Computed values

non-crystalline In–Ga–Zn oxide with [In]:[Ga]:[Zn] = 3:2:1, O atom (bonded to 3 In and 1 Ga; 1.80 Å from the defect) at interstitial H (charge +1; as a hydroxyl; nearest metals Ga at 2.5 Å, In at 2.6 Å, In at 2.7 Å, In at 2.8 Å and In at 2.8 Å) | LAK on r2SCAN geometries (remark: such values missed their lab check; a learned potential made the glass) | electric quadrupole coupling constant C_Q of the O-17 nucleus 3.05 MHz
product complex of the gas-phase protolysis Ir(Me-amd)(CO)2 + HI → IrI(CO)2 + HMe-amd, singlet; HMe-amd: N,N'-dimethylacetamidine, Me-amd: N,N'-dimethylacetamidinate | ωB97M-V//ωB97X-D3(BJ) (remark: not checked against measurements) | H$_{rel}$ (298 K, separated reactants as zero) -157.1 kJ/mol
MoP (P-6m2), O migration by the interstitial mechanism, in the fastest direction, nearly isotropic | r2SCAN+rVV10 + harmonic transition-state theory on rescaled r2SCAN geometries and vibrations (remark: not checked against measurements) | log10 diffusivity (m²/s, T = 100 °C) -37.7 | log10 diffusivity (m²/s, T = 400 °C) -23.4 | log10 diffusivity (m²/s, T = 800 °C) -16.7 | Arrhenius activation energy E$_a$ of diffusion at 400 °C 2.39 eV | log10 of the diffusion pre-exponential factor D$_0$ (m²/s) at 400 °C -5.5
reaction Ta(cyclo[CCHCHCHCH])(Cp)* → Ta(Cp)* + cyclo[CCHCHCHCH]* on N-terminated ε-TaN(10-11) | harmonic transition-state theory on RPBE//rev-vdW-DF2 (remark: an adsorbate's ring lies on the surface, and has nearly left its metal; a much lower path may exist) | log10 k$_{fwd}$ (s⁻¹) at 200 °C -0.4 | log10 k$_{fwd}$ (s⁻¹) at 300 °C 2.1 | log10 k$_{fwd}$ (s⁻¹) at 400 °C 3.9
a-Si$_2$N$_2$O, reaction Si-O + CH3OH → Si-OCH3 + H-O of one molecule with one Si-O bond, a single typical 1.61 Å bond between the attacked Si (bound to 3 O, 1 N) and the leaving O (bound to 2 Si, bond angle 114°) | r2SCAN+rVV10 (remark: this method missed its lab check on reaction energies; a learned potential made the glass; the attacked bond doesn't fully break) | free energy change of the reaction at 25 °C with every gaseous species at 1 bar 2.83 eV | free energy change of the reaction at 400 °C with every gaseous species at 1 bar 3.62 eV | free energy change of the reaction at 900 °C with every gaseous species at 1 bar 4.63 eV
dissociation of adsorbed SiH$_3$CH$_3$ into adsorbed CH$_3$ and SiH$_3$ on the Ru/Si-terminated (110) surface of CsCl-structured RuSi bearing 14.4 Si atoms per nm², A = 0.97 nm² | harmonic transition-state theory on r2SCAN+rVV10//rev-vdW-DF2 (remark: the same calculation in rev-vdW-DF2 missed its lab check on clean surfaces' barriers; the surface itself rearranges; the layer rearranges into a higher form than its reference, and a lower one may exist) | log10 of the reverse rate coefficient in s⁻¹ per surface site at 300 °C, for unit coverages of the reacting species -9.7
TaSi$_2$ (P6$_2$22, no. 180), Mn substituting for Ta at the (0001) stacking fault, rigid-body shift (1/6)[2$\bar{1}$$\bar{1}$0] | r2SCAN | μ(Mn) at the nearest site to the fault plane 2.56 μ_B | magnetic moment of Mn far from the fault 2.56 μ_B
the aqueous cleavage of the Ge-O bond of Ge(OH)3-OGe(OH)3 (a cluster model of GeO2) by OH⁻, 4 further explicit waters, etchant at 1 mol/L, associative path | ωB97M-V/C-PCM//B3LYP-D4 (remark: this method missed its lab check) | Gibbs free energy of activation ΔG‡ at 25 °C for the greatest climb from the reactants or any previously reached minimum 33.6 kJ/mol | per-bond log10 TST rate (rate in s⁻¹) for 1 M etchant at T = 25 °C 6.9
heavily indium-doped GaN (P63mc, 6.25% of the gallium replaced, 2.7×10²¹ dopant atoms/cm³), periodic dopants in the neutral charge state, lattice vectors of the r2SCAN-relaxed undoped host, spin-orbit effects omitted | HSE06 on r2SCAN geometries (remark: not checked against measurements) | cell volume times rms matrix element of the dopant potential between conduction states separated by 0.61 Å⁻¹ and lying 1.21 eV from the band edge 42 eV Å³
amorphous In-Ga-Zn oxide (In:Ga:Zn = 2:1:2), In atom (with a share of the trapped electrons; neighbours O at 2.15, 2.19, 2.20 and 2.57 Å; nearest metal In at 2.93 Å; 1.46 Å from the defect) at an O vacancy (charge 0; the missing O was bonded to 2 In and 1 Ga; nearest metals In at 1.5 Å, In at 2.0 Å, Ga at 2.1 Å, Ga at 3.2 Å and Zn at 3.4 Å) | r2SCAN ΔSCF (remark: not checked against measurements; a learned potential made the glass) | In 3d core-level binding energy shift relative to the In average in the defect-free film -0.25 eV
amorphous Al2SiO5, reaction Si-O + HCl → Si-Cl + H-O of one molecule with one Si-O bond, at one 1.61 Å bond picked for a low product, with the attacked Si bonded to 4 O, and the leaving O to 1 Si and 1 Al at an angle of 113° to the bond | r2SCAN+rVV10 (remark: a learned potential made the glass) | calculated HOMO–LUMO gap at Γ of the initial molecule-free cell 4.63 eV
gas-phase dissociative ionization e⁻ + WCl4(OiPr)2 → WCl4(OiPr) + OiPr⁺ (rearranged) + 2 e⁻ | PBE0-D3(BJ)//ωB97X-D3(BJ) (remark: not checked against measurements) | E$_{th}$ (thermochemical, 0 K) 8.58 eV
β-Si$_3$N$_4$(0001) surface terminated with 6.0 NH$_2$ and 6.0 NH per nm², band of the rock of NH2 bonded to Si (one mode per cell) at the reacting site before the step N-HfCl3* + N2H4 → N-HfCl2(NHNH2)* + HCl (earlier: HfCl4 binds at N-H and loses Cl as HCl), simulation cell of 1.5 nm² | rev-vdW-DF2 (remark: such values missed their lab check in r2SCAN+rVV10; less sure, as it couples to atoms that were held) | ω$_{harm}$ 794 cm⁻¹
Sc-doped polar orthorhombic HfO$_2$ (Pca2₁) with Sc on 6.25% of cation sites and charge-compensating vacancies on 1.56% of O sites, ε$_{xx}$ = ε$_{yy}$ = +1% referred to the polar phase's (001) plane, this phase's own lowest-energy orientation, one SQS realization, Hf$_{30}$Sc$_2$O$_{63}$ | r2SCAN+rVV10 | mean Bader charge on Sc atoms 2.12 e | mean Bader charge on Hf atoms 2.73 e | mean Bader charge on O atoms -1.37 e
amorphous Al2O3 on amorphous InGaZn4O7, Sn on Zn's site with added H (charge +1; 6.2 Å into the amorphous InGaZn4O7 from the interface; nearest its centre are O at 1.4 Å, O at 1.6 Å and H at 1.7 Å) in a stack | PBEsol on HSE06 geometries (remark: atoms' shifts narrowly missed their lab check; one small model of the interface; includes a wider rearrangement of the stack) | change in initial-state O 1s binding energy caused by the defect at one atom 3.5 Å from its centre 0.42 eV | change in initial-state Zn 2p binding energy caused by the defect at one atom 3.5 Å from its centre 0.19 eV | change in initial-state Zn 2p binding energy caused by the defect at one atom 3.7 Å from its centre 0.32 eV | change in initial-state In 3d binding energy caused by the defect at one atom 4.4 Å from its centre -0.23 eV | change in initial-state Zn 2p binding energy caused by the defect at one atom 4.6 Å from its centre 0.32 eV
oxidative attack by peroxyacetic acid on the Si–H bond of SiH$_2$(OH)-H in aqueous medium, 3 more waters included explicitly, 1 mol dm⁻³ etchant, oxidation proceeds stepwise | DLPNO-CCSD(T)/CBS//B3LYP-D4 plus ωB97M-V/SMD solvation (remark: this method missed its lab check) | ΔG of the reactant complex vs. separated reactants (25 °C) 18.7 kJ/mol | ΔG‡(TS1) relative to separated reactants (Si–O formation + 2 H transfers, 25 °C) 77.1 kJ/mol | G(first intermediate, adduct) − G(separated reactants) at 25 °C 78.4 kJ/mol | G(INT2, adduct) − G(separated reactants) at 25 °C 36.1 kJ/mol | Gibbs energy of the third transition state relative to the separated reactants (H-O forms, Si-H breaks, O-O breaks and 3 H transfers, 25 °C) 93.0 kJ/mol | ΔG of the product complex vs. separated reactants (25 °C) -436.0 kJ/mol
reaction of adsorbed H$_2$O with adsorbed O to give 2 adsorbed OH on Ir(100) | r2SCAN+rVV10//rev-vdW-DF2 (remark: the same calculation in rev-vdW-DF2 missed its lab check; a lower minimum lies just before the saddle; the top lies below the separated reactants or products) | barrier height from the separately adsorbed reactants -0.18 eV
gaseous Ge(OEt), name: ethoxogermanium | binary-encounter-Bethe (BEB) theory on G0W0 levels//ωB97X-D3(BJ) (remark: not checked against measurements) | electron kinetic energy at the ionisation cross-section peak (E$_{peak}$) 68 eV
SiO$_2$ on (111)-oriented Si, Si atom (bonded to 4 Si at 2.31 to 2.35 Å; 4.0 Å from the defect's centre; 4.2 Å into the Si from the interface) at a Si vacancy (charge -1; spin moment 1 μB; 0.9 Å into the Si from the interface) in a stack | PBEsol ΔSCF on HSE06 geometries (remark: atoms' shifts narrowly missed their lab check; one small model of the interface; the carrier is trapped on other atoms nearby; the frozen core made Si's shifts 12% too large in test molecules) | final-state term of ΔE$_B$(Si 2p) relative to the same atom in the defect-free model -0.02 eV
amorphous In-Ga oxide (In:Ga = 1:1), Ga atom (bonded to 5 O at 1.88 to 2.06 Å), defect-free, quenched sample 8 | r2SCAN with semicore states (remark: such values missed their lab check; a learned potential made the glass; the sign means little, as η is near 1) | C_Q(⁷¹Ga) -17.5 MHz
a single In adatom at a close-packed step of Ta(110) | transition-state theory on PBEsol (remark: the same calculation in r2SCAN+rVV10 missed its lab check on barriers; only a scale, as the barrier is under 3 kT) | terrace diffusion hop rate per path at 250 °C 8e+10 s⁻¹ | terrace diffusion hop rate per path at 400 °C 1.5e+11 s⁻¹
the reactant complex of the gas-phase reaction Ru(C2H5)Cp(CO)2 + SiF(OH)(OSiH3)2 → Ru(OSiF(OSiH3)2)Cp(CO)2 + C2H6, singlet; second reactant: a molecular model of a silanol beside a fluoride; surface modeled: silica | ωB97X-D3(BJ) | S − S(separated reactants) at 298 K and 1 bar -201.2 J/(mol K) | Hirshfeld group charge Q of the atoms originating from the first reactant 0.12 e
As in place of Si at the CSL interface of tetragonal MoSi$_2$(110) with body-centered cubic Ta(110), solute coverage 1 atom per 1.06 nm², 3:7 coincidence cell, 24.7° rotation, Ta strained 1.4% and -3.1% | r2SCAN (remark: not checked against measurements; an idealized interface, with no sites tried inside the Ta) | E$_{seg}$,min (from a substitutional site in bulk MoSi$_2$, negative if bound) -0.44 eV
Si$_2$H$_6$ adsorbed on Si-terminated CoSi$_2$(111) precovered with 3.4 acac per nm², 1.49 nm² cell, acac: acetylacetonate | RPBE//rev-vdW-DF2 (remark: the same calculation in rev-vdW-DF2 missed its lab check on clean surfaces; the layer has a lower arrangement that the search missed; the clean surface's cell may differ in width) | change in E$_{ads}$ with respect to the pristine surface (positive = less strongly bound) -0.03 eV
crystalline Si$_3$Ge (P-4m2) with 7.5×10²⁰ cm⁻³ of S impurities at 6.25% Ge-site occupancy, atomically ordered alloy, regular array of charge-neutral dopants, local symmetry -42m, undoped lattice constants from r2SCAN | r2SCAN (remark: not checked against measurements) | average S nearest-neighbor distance 2.465 angstrom | displacement of the S atom from its ideal lattice site 0.00 angstrom | average first-shell distance around the replaced atom in the undoped lattice 2.396 angstrom
the gas-phase protolysis Ti(CH3)2Cp2 + HI → Ti(CH3)2CpI + CpH | r2SCAN-D4//ωB97X-D3(BJ) (remark: the same calculation in ωB97M-V missed its lab check on activation energies) | TS enthalpy at 298 K relative to separated reactants (singlet pathway, step 2 of 2) 106.3 kJ/mol
complex between the products Nb(CH$_3$O)$_4$(HCOO) and CH$_3$OH of the gas-phase Nb(CH$_3$O)$_5$ + HCOOH protolysis, 2S+1 = 1 | ωB97X-D3(BJ) | H–O distance (bond formed in the reaction) 1.01 angstrom | Mayer bond order of the new H–O bond made by the reaction 0.81
neutral Ru atom interacting with a neutral Sb atom in vacuum, b = 0 trajectory on the lowest electronic state found, as a function of relative translational energy | scalar-relativistic CCSD(T) (remark: not checked against measurements; a point of its curve is missing) | internuclear separation at closest approach for E = 1 eV 1.931 angstrom | internuclear separation at closest approach for E = 3 eV 1.847 angstrom | internuclear separation at closest approach for E = 10 eV 1.693 angstrom
reaction Ru(cymene)(chd)* → Ru(chd)* + cymene* on Ru(10-15) precovered with 11.8 H per nm², 1.69 nm² cell, chd: 1,3-cyclohexadiene, cymene: p-cymene | harmonic transition-state theory on rev-vdW-DF2 (remark: this method missed its lab check on clean surfaces' barriers; an adsorbate's ring lies on the surface, and has nearly left its metal; an adsorbed state may be short-lived; it may split as it lands; the barrier may be far too high, as the path may not begin at the reactant's lowest pose; the barrier may be far too high, as the top wasn't joined to the reactant; no saddle, as the path falls straight to the products; may be too fast, as any rise to the separated fragments isn't counted) | log10 k$_{fwd}$ (s⁻¹) at 200 °C 7.6 | log10 k$_{fwd}$ (s⁻¹) at 300 °C 8.5 | log10 k$_{fwd}$ (s⁻¹) at 400 °C 9.2
amorphous HfO$_2$ with a surface OH density of 6.7 nm⁻², reaction O-ZrCl3* + H2O → O-ZrCl2(OH)* + HCl (co-reactant's ligand exchange; following O-H* + ZrCl4 → O-ZrCl3* + HCl; the grafted Zr is bonded to one O and one OH of the surface), simulation cell of area 1.19 nm² | RPBE//r2SCAN+rVV10 (remark: not checked against measurements; one patch of a glass that a learned potential made) | ΔE from infinitely separated reactants to infinitely separated products 0.37 eV | ΔE from infinitely separated reactants to infinitely separated products for the best of the sites tested 0.09 eV | reaction energy ΔE from non-interacting reactants to adsorbed products, desorption not included 0.38 eV | gaseous product desorption energy -0.01 eV
CHCCHO/Rh(100) | r2SCAN+rVV10//rev-vdW-DF2 (remark: the same calculation in rev-vdW-DF2 missed its lab check on binding energies) | ΔG of adsorption at 200 °C and a pressure of 10 Pa, harmonic adsorbate model -3.10 eV | ΔG of adsorption at 300 °C and a pressure of 10 Pa, harmonic adsorbate model -2.79 eV | ΔG of adsorption at 400 °C and a pressure of 10 Pa, harmonic adsorbate model -2.49 eV
dimerized Si(100)-(2×1) with one terminal Si-Br bond per dimer atom, etch step (*Si)2(*SiBr)SiBr + HF(g) → (*Si)2SiBrF + *SiHBr (HF breaking the Si-Si dimer bond), in-plane cell area of 1.18 nm² | HSE06-D3(BJ)//r2SCAN+rVV10 (remark: not checked against measurements) | initial-state adsorption energy E$_{ad}$ (negative for binding) -0.12 eV | relative energy of the product (separated reactants = 0) -0.11 eV